First-principles data

We ran r²SCAN+rVV10 on Gd,Nb-codoped polar orthorhombic Hf0.5Zr0.5O2 (Pca2₁) with 12.5% Gd and 12.5% Nb on the cation sites (stress-free cell, one SQS of composition Hf12Zr12Gd4Nb4O64, uniform +P to -P reversal, polar ↔ spacer layers) and found that its mean displacement of the anion sublattice relative to the cation sublattice is 0.565 Å and its path-averaged dynamical charge of the anion is -1.97 e. We ran r²SCAN+rVV10 on AlN (wurtzite), Ca content 8.33% and Ge content 8.33% of cation sites (σ = 0, Al40Ca4Ge4N48 SQS (one configuration), homogeneous P reversal, wurtzite → h-BN-like → inverted wurtzite) and found that its mean displacement of the anion sublattice relative to the cation sublattice is 1.201 Å and its path-averaged dynamical charge of the anion is -2.99 e. When Sn-doped polar orthorhombic ZrO2 (Pca2₁) with Sn on 25% of cation sites (stress-free, single Zr24Sn8O64 special quasirandom structure, collective polarization reversal through the nonpolar tetragonal intermediate) is calculated with r²SCAN+rVV10, the mean displacement of the anion sublattice relative to the cation sublattice is 0.425 Å and the path-averaged dynamical charge of the anion is -1.90 e. When polar orthorhombic (Pca21) Hf0.5Zr0.5O2 with Sm on 6.25% of the cation sites and compensating vacancies on 1.56% of the O sites (stress-free, single Hf15Zr15Sm2O63 special quasirandom structure, collective polarization reversal through the nonpolar tetragonal intermediate) is calculated with r²SCAN+rVV10 (remark: the tetragonal structure is distorted), the mean displacement of the anion sublattice relative to the cation sublattice is 0.533 Å and the path-averaged dynamical charge of the anion is -1.96 e.